Computed values

At the DD-PBE0 on HSE06 geometries level, substitutional Tc on the In site (Tc_In) in cubic indium oxide (charge +1, spin 3/2, on the In site with 6 O at a mean 2.18 Å, about S6 symmetry, nucleus: Tc with 6 O at 2.04 Å, part of the defect and with the most spin) (remark: transition-metal guests' couplings missed their lab check; the orbital term is left out, and may be large) shows an isotropic ⁹⁹Tc hyperfine coupling a of -320 MHz and an axial ⁹⁹Tc hyperfine coupling b (A∥ = a + 2b) of 7.99 MHz.
At the DD-PBE0 on HSE06 geometries level, substitutional Tc on the Ge site (Tc_Ge) in rutile germanium dioxide (P42/mnm) (charge +1, spin 1, about C2h symmetry, nucleus: Tc with 6 O at 1.91 to 1.94 Å, part of the defect and with the most spin) (remark: transition-metal guests' couplings missed their lab check; the ground state is unsure; the orbital term is left out, and may be large) shows an isotropic ⁹⁹Tc hyperfine coupling a of -307 MHz and an axial ⁹⁹Tc hyperfine coupling b (A∥ = a + 2b) of 59.7 MHz.